Computed values

TM gives a lead atom occupying an indium lattice site in AgInGeS4 [No. 82] (1/5 substitution) a net spin moment of the cell of 0.995 μB and a largest spin moment on one atom of 0.118 μB. WC gives Li17CoO18 [No. 160] (long dopant–dopant distance) (remark: doubtful: the moment doesn't fit the electron count, so bands are partly filled on this k-mesh) a net spin moment of the cell of 8.792 μB and a largest spin moment on one atom of 2.739 μB. r2SCAN meta-GGA predicts that a sulfur atom occupying an iodine lattice site in Rb2MgCl2I2 [No. 139] (1/10 substitution) has a net spin moment of the cell of 1 μB. r2SCAN+D3(BJ)-ATM gives As substituting for O (3-fold site) in Ba3WO6 [C2/m] (1 in 24) a net spin moment of the cell of 1 μB and a largest spin moment on one atom of 0.509 μB.